DFT results

We ran HSE06 ΔSCF on r2SCAN geometries on an O atom (neighbours Zn at 1.96 Å (which has 4 O), Zn at 1.96 Å (4 O), Zn at 1.98 Å (4 O), In at 2.14 Å (6 O); 2.92 Å from the defect) at an O vacancy holding one H (charge -1; as H on metal; the missing O was bonded to 2 In and 2 Zn; nearest metals Zn at 1.7 Å, Zn at 1.9 Å, In at 2.4 Å, Zn at 2.5 Å and Ga at 3.2 Å) in amorphous indium gallium zinc oxide with an atomic ratio of In:Ga:Zn = 3:1:1 (remark: not checked against measurements; a learned potential made the glass; it may ionize in a larger cell; metals trap two of the electrons, and in HSE06 such forms are almost never as stable as charge +1; includes a lasting rearrangement of the glass; without the cell's charged background, about 0.2 eV higher per unit of positive charge) and found that its core-level O 1s binding-energy shift (relative to its element's mean in the defect-free film) is 0.39 eV.
We ran HSE06 on r2SCAN geometries on a Ga atom (bonded to 5 O; 3.61 Å from the defect) at an O vacancy (charge 0; the missing O was bonded to 1 In and 3 Ga; nearest metals Ga at 1.4 Å, In at 2.0 Å, Ga at 2.3 Å, Ga at 2.6 Å and Ga at 3.5 Å) in amorphous indium gallium zinc oxide with an atomic ratio of In:Ga:Zn = 1:2:1 (remark: such values missed their lab check; a learned potential made the glass) and found that its quadrupole coupling C_Q of ⁷¹Ga is 7.2 MHz.
We ran ωB97M-V/SMD//B3LYP-D4 with no outer waters on aqueous [Pt(C6H5N3)(OH)4(H2O)] (octahedral, singlet, ligand bound by 1 ring N, protonated at ring N; ligand, in any protonation state: benzotriazole) and found that its Wiberg bond order from Pt to the ligand's ring N is 0.38, its lowest Wiberg bond order from Pt to hydroxide is 0.46, its highest Wiberg bond order from Pt to hydroxide is 0.61 and its Wiberg bond order from Pt to water is 0.27.
We ran r2SCAN on HSE06 geometries on a Ru atom occupying a Ti lattice site (Ru_Ti) in antiferrodistortive strontium titanium oxide (charge +1, spin 3/2, about C1 symmetry, nucleus: O with 1 Ru at 1.91 Å, 1 Ti at 2.07 Å and 2 Sr at 2.66 to 2.74 Å, 1.91 Å from the atom with the most spin) (remark: some of the distortion may be the host's own; in a test radical the isotropic part was over 25% off the all-electron value) and found that its isotropic ¹⁷O hyperfine coupling a is -7.00 MHz and its axial ¹⁷O hyperfine coupling b (A∥ = a + 2b) is 4.94 MHz.
We ran r2SCAN+rVV10 on the reaction Si-O + NH3 → Si-NH2 + H-O of one molecule with one Si-O bond in non-crystalline HfSiO4 (at a typical Si–O–Si linkage of 133°, breaking bond 1.62 Å, target Si bonded to 4 O, leaving O to 2 Si) (remark: barely checked against measurements; a learned potential made the glass; other bonds change too; probably about 0.2 eV too low, to judge by coupled cluster on molecules; the search is unsure in glasses with a metal; a higher saddle may lie on the way; the search may have missed a lower form) and found that its transition-state energy (relative to the free gas and the empty glass) is 0.75 eV.
When a Pd interstitial defect (Pd_i) in 1T-hafnium disulphide (P-3m1) is calculated with HSE06 (remark: a lower state may be missing; a charge may not be stable; this method missed its lab check on levels), the zero phonon line (electron capture at charge +1) is 1.10 eV and the relaxation energy (electron capture at charge +1) is 0.72 eV.
We ran DD-r2SCAN on a Lu atom occupying a Hf lattice site adjacent to an O monovacancy (Lu_Hf–V_O) in m-hafnium dioxide (on O bonded to 3 Hf at 2.08 Å on average, magnetization 0 μB per cell at charge -1 and 1 μB per cell at charge -2) (remark: the pair isn't bound at some charges; from an extrapolated curve; such barriers missed their lab check, and real ones can be far lower) and found that its classical capture barrier from the configuration-coordinate curves (electron capture at charge -1) is 0.03 eV and its Marcus capture barrier (electron capture at charge -1) is 0.04 eV.
When a La atom occupying a Zr lattice site adjacent to a P atom occupying a Si lattice site (La_Zr–P_Si) in zircon-type ZrSiO4 (charge-state-specific ground-state geometry) is calculated with HSE06 (remark: not checked against measurements), the relaxation volume (charge +1, Fermi level at the valence band top) is 16.7 Å³ and the relaxation volume (charge +1, Fermi level at the conduction band bottom) is 21.1 Å³.
When Ni(CO)4(ads) → Ni(CO)3(ads) + CO(ads) on the Si-terminated (111) surface of NiSi2 at a CH3 precoverage of 5.2 nm⁻² (periodic surface cell of 1.15 square nanometres) is calculated with harmonic transition-state theory on RPBE//rev-vdW-DF2 (remark: may be too fast, as any rise to the separated fragments isn't counted; the reactant is unbound in this method, so this means little), the log10 of the forward rate constant in s⁻¹ (200 °C) is -5.2, the log10 of the forward rate constant in s⁻¹ (300 °C) is -2.5 and the log10 of the forward rate constant in s⁻¹ (400 °C) is -0.5.
We ran ωB97M-V/SMD//B3LYP-D4 on the second transition state in the aqueous oxidation of the Si-H bond of SiH2(NH2)-H (a cluster model of hydrogen-rich nitride or polysilazane) by H2O2 (3 further explicit waters, etchant at 1 mol/L, multistep oxidation; at this point: H-O forms, Si-H breaks and O-O breaks) (remark: probably too high, as this functional overestimates saddles with a long O-O bond) and found that its Si-H Wiberg bond order (bond to the leaving group) is 0.55, its intrinsic atomic orbital charge on the central Si is 1.09 e and its intrinsic atomic orbital charge on the leaving H is -0.13 e.
We ran r²SCAN on yttrium at the coincidence-lattice interface of molybdenum (110) with the aluminum-terminated (0001) face of α-phase Al2O3 (preferred site, area per solute 0.77 nm², surface cell ratio 11:4, relative rotation 7.1°, residual Al2O3 strain 2.4% / -3.9%) (remark: an idealized interface, with no sites tried inside the Al2O3) and found that its shortest Y-O distance from the solute is 2.05 Å, its Bader charge of the Y solute is 1.91 e and its Voronoi volume of the Y solute is 15.3 Å³.
We ran B2GP-PLYP-D3(BJ)//ωB97X-D3(BJ) on the gas-phase dissociation Zr(SiH3)(NMe2)3 → Zr(SiH3)(NMe2)2 + NMe2 (remark: not checked against measurements) and found that its bond dissociation energy at 0 K is 4.17 eV.
We ran r2SCAN+rVV10//rev-vdW-DF2 on the step Al(C2H5)2* + CuI* → Al(C2H5)2I* + Cu* on θ-CuAl2(101) terminated by Al/Cu (remark: this method puts whole depositions too far uphill; a bond is so stretched that an adsorbate may be little more than its pieces) and found that its reaction energy (each species adsorbed separately) is -0.21 eV.
We ran harmonic transition-state theory on RPBE//rev-vdW-DF2 on cleavage of chlorine from surface-bound AlCl3, with AlCl2 and Cl both staying adsorbed, on NiAl(100) terminated by aluminum and found that its log10 of the forward rate constant in s⁻¹ (200 °C) is 10.5, its log10 of the forward rate constant in s⁻¹ (300 °C) is 11.0, its log10 of the forward rate constant in s⁻¹ (400 °C) is 11.3, its log10 of the backward rate constant in s⁻¹ (300 °C, per site at unit coverages) is 10.1 and its log10 of the reaction probability per collision from the gas (300 °C) is 0.0.
When the gas-phase protolysis Sc(Me-amd)Cp2 + HCl → ScCp2Cl + HMe-amd (HMe-amd: N,N'-dimethylacetamidine, Me-amd: N,N'-dimethylacetamidinate) is calculated with PW6B95-D3(BJ)//ωB97X-D3(BJ) (remark: the same calculation in ωB97M-V missed its lab check on activation energies), the transition-state enthalpy at 298 K (relative to the separated reactants, singlet path, step 2 of 2) is -15.2 kJ/mol.
When an ordered monolayer of the aminosilane C22H49NSi (O-H* + R-SiMe2(NMe2) → O-SiMe2R* + HNMe2, R = octadecyl) on Si(111), with one OH on each top Si atom (areal density 2.61 nm⁻², 1-molecule supercell) is calculated with rev-vdW-DF2, the number of gauche bonds in the tails is 0 per cell, the mean number of bonds to the surface is 1 per molecule and the bond length from the molecule's Si to the surface's O is 1.68 Å.
When an isolated [0001] nanowire with a diameter of 1.19 nm, made of trigonal Ni2Al3 (P-3m1) (wire stoichiometry Al24Ni16, 40 atoms in the 1D unit cell, temperature 300 K, axial current flow) is calculated with RPBE on rescaled r2SCAN geometries (remark: not checked against measurements), the ballistic conductance (Fermi level shifted by -0.2 eV) is 8.93 G₀, the ballistic conductance (Fermi level shifted by -0.1 eV) is 9.24 G₀, the ballistic conductance (Fermi level shifted by +0.1 eV) is 9.50 G₀ and the ballistic conductance (Fermi level shifted by +0.2 eV) is 8.79 G₀.
We ran r2SCAN-D4//rev-vdW-DF2 on solid Fe(C5H4Br)2 (C5H4Br has SMILES Brc1ccc[cH-]1) (molecular crystal, space group P21, 2 formula units per primitive cell) (remark: the same calculation in rev-vdW-DF2 missed its lab check on differences between like compounds) and found that its static sublimation energy (no vibrations) is 87.6 kJ/mol, its sublimation enthalpy at 298 K is 83.1 kJ/mol and its D4 dispersion part of the static sublimation energy is 54.7 kJ/mol.
When an O atom (neighbours Ga at 1.85 Å (which has 4 O), Zn at 1.90 Å (3 O), In at 2.15 Å (5 O); 2.75 Å from the defect) at an O vacancy holding one H (charge +1; as H on metal; the missing O was bonded to 1 In, 1 Ga and 1 Zn; nearest metals Ga at 1.9 Å, Zn at 1.9 Å, In at 2.2 Å, Ga at 3.5 Å and Ga at 3.5 Å) in InGaZnO4 (amorphous, quench rate = 3 K/ps) is calculated with r²SCAN (remark: such values missed their lab check; a learned potential made the glass), the quadrupole coupling C_Q of ¹⁷O is 5.28 MHz and the field-gradient asymmetry η is 0.33.
We ran PBEsol on HSE06 geometries on a F atom occupying an O lattice site adjacent to an Y atom occupying an Al lattice site (F_O–Y_Al) in corundum (aluminium oxide) (charge 0, spin 1/2, about C1 symmetry, nucleus: F with 2 Al at 1.72 to 1.86 Å and 1 Y at 2.12 Å, part of the defect, 2.12 Å from the atom with the most spin) (remark: this charge is never the stable one; in a test radical the isotropic part was over 25% off the all-electron value) and found that its isotropic ¹⁹F hyperfine coupling a is 538 MHz and its axial ¹⁹F hyperfine coupling b (A∥ = a + 2b) is 77.7 MHz.
When the H-transfer step from adsorbed CHCHCCH to the Rh(100) surface, CHCHCCH* → CHCCHC* + H* is calculated with rev-vdW-DF2 (remark: this method missed its lab check), the activation barrier from the adsorbed reactant is 0.70 eV.
We ran LAK on r2SCAN geometries on an O atom (bonded to 3 Ga; 3.62 Å from the defect) at an O vacancy holding one H (charge +1; as H on metal; the missing O was bonded to 3 Ga; nearest metals Ga at 1.9 Å, Ga at 2.1 Å, Ga at 2.1 Å, Ga at 3.0 Å and Ga at 3.2 Å) in amorphous Ga2O3 (a-Ga2O3) (remark: such values missed their lab check; a learned potential made the glass) and found that its quadrupole coupling C_Q of ¹⁷O is 4.64 MHz.
When a C atom occupying an As lattice site adjacent to an As monovacancy (C_As–V_As) in zinc-blende aluminium arsenide (charge +2, Cs symmetry, local vibrational mode: the 7th highest of 8, in a phonon gap) is calculated with r²SCAN (remark: the structure may be metastable in r2SCAN), the share of the mode's kinetic energy (on a nearby As, the 3rd highest in share of 3 such) is 0.02.
We ran harmonic transition-state theory on optB88-vdW//rev-vdW-DF2 on H loss from adsorbed Ni(CH2CHCH2)2 to give Ni(CH2CHCH2)(CH2CHCH)* and H* on Ni/Si-terminated NiSi(111) with 7.8 atoms/nm² of predeposited Ni (periodic surface cell of 1.16 square nanometres) (remark: the same calculation in rev-vdW-DF2 missed its lab check on clean surfaces' barriers; an adsorbed state may be short-lived; the barrier may be far too high, as the path may not begin at the reactant's lowest pose; a lower path, on which other bonds change too, may exist; may be too fast, as any rise to the separated fragments isn't counted) and found that its log10 of the forward rate constant in s⁻¹ (200 °C) is 1.5, its log10 of the forward rate constant in s⁻¹ (300 °C) is 3.4 and its log10 of the forward rate constant in s⁻¹ (400 °C) is 4.8.
When an O atom (neighbours Ga at 1.85 Å (which has 4 O), Zn at 1.93 Å (4 O), Zn at 1.96 Å (4 O); 3.1 Å from the defect) at an O vacancy (charge 0; the missing O was bonded to 4 Zn; nearest metals Zn at 1.6 Å, Zn at 1.7 Å, Zn at 1.9 Å, Zn at 2.4 Å and Zn at 3.1 Å) in amorphous ternary oxide containing gallium and zinc in a mole ratio of 1 to 5 is calculated with LAK ΔSCF on r2SCAN geometries (remark: not checked against measurements; a learned potential made the glass), the core-level O 1s binding-energy shift (relative to its element's mean in the defect-free film) is -0.12 eV.
We ran HSE06 on oxygen vacancy in amorphous mixed Sn–Zn oxide, metal ratio Sn:Zn = 1:2 (averaged over 4 sites with 2 Sn and 2 Zn around the O site) (remark: a learned potential made the glass; not checked against measurements; the RPA puts such levels lower in energy; some of its traps are shallow in r2SCAN, and may ionise in a larger cell) and found that its transition level below conduction band (+2/0) is -0.13 eV, its transition level below conduction band (+2/0, after any downhill hop at each charge) is -0.32 eV and its transition level below conduction band (+2/0, with both charges kept at one site) is -0.04 eV.
When the etch step (*N)2(*NH)SiH + HF(g) + HF(g) → (*N)(*NH)SiHF + *NH + HF(g) (HF breaking the Si-N back bond (to *N), with a second HF as the proton's relay) on β-Si3N4(0001) with 6.0 Si-H and 6.0 NH per nm² (lateral cell size: 1.50 nm²) is calculated with transition-state theory on RPBE//r2SCAN+rVV10 (remark: r2SCAN+rVV10 missed its lab check on barriers; the products lie above the transition state), the log10 of the rate constant of crossing the barrier in s⁻¹ (from the adsorbed state, 25 °C) is -4.9, the log10 of the rate constant of crossing the barrier in s⁻¹ (from the adsorbed state, 250 °C) is 2.4 and the log10 of the rate constant of crossing the barrier in s⁻¹ (from the adsorbed state, 600 °C) is 6.3.
We ran ωB97X-D3(BJ) on gaseous triplet CuHCpCl (remark: a species has a lower, rearranged form; a species is a high-lying triplet, not what would really form) and found that its dipole moment is 5.15 D.
We ran B2GP-PLYP-D3(BJ)//ωB97X-D3(BJ) on the gas-phase ion-pair formation e⁻ + PtCl2(PMe3) → PtCl(PMe3)⁺ + Cl⁻ + e⁻ (remark: not checked against measurements) and found that its thermochemical threshold energy at 0 K is 7.45 eV.
We ran LAK on r2SCAN geometries on an In atom (bonded to 6 O; 3.52 Å from the defect) at interstitial H (charge -1; as H on metal; nearest metals In at 1.8 Å, In at 1.9 Å, In at 3.0 Å, In at 3.1 Å and In at 3.1 Å) in amorphous ternary oxide containing indium and gallium in a mole ratio of 3 to 1 (remark: such values missed their lab check, which had only other elements; a learned potential made the glass; usually not the lowest form at this charge; the sign means little, as η is near 1) and found that its quadrupole coupling C_Q of ¹¹⁵In is -151 MHz.
When the reaction Ru(C6H6)(chd)(g) + 12 NH3(g) → Ru(s) + 12 HCN(g) + 19 H2(g) (chd: 1,3-cyclohexadiene) is calculated with ωB97M(2) with measured sublimation enthalpies (remark: the same calculation in ωB97M-V missed its lab check), the reaction enthalpy at 298 K is 20.46 eV.
We ran RPBE ΔSCF on r2SCAN+rVV10 geometries on a surface Ta atom (bonded to H and 10 Ta, and to C of the adsorbate; 0.1 Å above the adsorbate-free surface's top heavy atom; one of 3 alike) beside reacted InMe3 (split into CH3In (on Ta) and 2 × CH3 (on Ta)) on bare Ta(110) (coverage 0.81 per nm²) (remark: its lab check passed, but had no case like this; other products may be lower) and found that its core-level Ta 4f7/2 binding energy (from the Fermi level, calibrated to one measured line) is 22.01 eV and its core-level Ta 4f7/2 binding-energy shift (relative to the substrate's own line) is 0.45 eV.